Crystal & Space group & Case & Functional & Cell spin magnetic moment [μ_B] & Largest atomic spin magnetic moment [μ_B] \\
\hline
Tl3TaS3Se & R3m & Hg substituting for Tl, 1 in 12 & PBEsol & 0.994 & 0.271 \\